Task: estimate the rev-vdW-DF2 result for atomic C adsorbed on Mo(110).
Answer: net Bader charge on the adsorbate -1.30 e, work function change on adsorption (one adsorbate per 1.12 nm²) 0.06 eV and highest harmonic wavenumber of the adsorbate 748 cm-1

Task: estimate the r²SCAN+rVV10 result for O₃ adsorbate on a bare α-Al₂O₃(0001) slab (adsorbed without dissociation, 0.73/nm²).
Answer: net Bader charge on the adsorbate -0.38 e and vacuum level shift on adsorption -0.05 eV

Q: What does r²SCAN+rVV10 give for H₂S(ads) on diamond(111) with one C–H bond per topmost C atom (adsorbed without dissociation, 1.14/nm²)?
A: The net Bader charge on the adsorbate is -0.01 e and the vacuum level shift on adsorption is -0.14 eV.

Q: What does rev-vdW-DF2 give for SiHN(C(CH3)(NCH(CH3)2))(CH(CH3)2) adsorbed on Ni-terminated δ-Ni2Si(100) (axes b < a < c)?
A: The net Bader charge on the adsorbate is 0.38 e, the work function change on adsorption (one adsorbate per 1.57 nm²) is -1.34 eV and the highest harmonic wavenumber of the adsorbate is 3067 cm-1.

Task: estimate the r²SCAN+rVV10 result for EtSH adsorbed on α-cristobalite SiO2(101) with 4.9 F per nm² (adsorbed without dissociation, 0.61/nm²).
Answer: net Bader charge on the adsorbate 0.04 e and vacuum level shift on adsorption -0.26 eV

Q: What does rev-vdW-DF2 give for Ni/Si-terminated NiSi(111) with adsorbed CH₃C(CH₂)NC(CH₂)N?
A: The net Bader charge on the adsorbate is -3.18 e, the work function change on adsorption (one adsorbate per 1.16 nm²) is -0.61 eV and the highest harmonic wavenumber of the adsorbate is 3116 cm-1.

Task: estimate the r²SCAN+rVV10 result for aniline adsorbed on bare Si(100), with buckled dimers (p(2×2)) (coverage 0.85 per nm², intact).
Answer: net Bader charge on the adsorbate -1.24 e and vacuum level shift on adsorption -1.13 eV

Q: What does r²SCAN+rVV10 give for AlMe3 adsorbed on chlorinated rutile TiO2(110), with 2.6 terminal Cl and 2.6 bridging Cl per nm² (coverage 0.87 per nm², intact) (remark: at best metastable, as a reacted form is lower in r2SCAN+rVV10)?
A: The net Bader charge on the adsorbate is 0.36 e and the vacuum level shift on adsorption is -0.39 eV.